Computed values

NbSiAs in #129, under biaxial strain of -2% in the (001) plane by DFT (PBEsol) -> resistivity times mean free path, ρλ (along c) 76.42 10⁻¹⁶ Ω m², energy relative to the unstrained cell 15.07 meV/atom, mean in-plane stress, positive in tension -7.936 GPa